DFT results

formula; space group; case; expt.; method; work function φ [eV]
monoclinic Al2CoNi (100); P2_1; d_slab = 4.6 Å; -; r²SCAN; 4.7
monoclinic Al3SiSnY2 (010); Cm; d_slab = 10.3 Å; -; r²SCAN; 4.0
bcc chromium (111); -; d_slab = 4.1 Å; Cr (Im-3m): work function = 4.5 eV (in vacuum); PBEsol; 4.0
hexagonal zirconium nitride (ZrN); P6_3/mmc; (10-10) surface, d_slab = 8.2 Å; ZrN (Fm-3m): work function = 3.9 eV; LDA; 3.6
trigonal CWZr (11-20); P3m1; d_slab = 4.7 Å; -; PBE; 3.3
RuSbS; P21/c; (001) surface, 5.7 Å film; -; PBEsol; 4.6
orthorhombic Al2Mg (010); Cmmm; d_slab = 12.6 Å; -; LDA; 4.0
B20 manganese monosilicide (001); -; d_slab = 4.5 Å; -; LDA; 4.5
dhcp aluminum (0001); -; d_slab = 16.5 Å; Al (phase not stated): work function = 4.28 eV (polycrystal or average over low-index faces); r²SCAN; 4.1
Ag2Mg; -; (001)-oriented film, ~10 Å slab cut parallel to {0001} of the hexagonal parent structure, with Sn occupying the outermost Ag sites; -; r2SCAN+D3(BJ); 3.9
orthorhombic MoTi (010); Cmmm; d_slab = 9.3 Å; -; PBEsol; 4.2
trigonal CNTi2 (10-10); P-3m1; d_slab = 5.2 Å; -; PBE; 3.0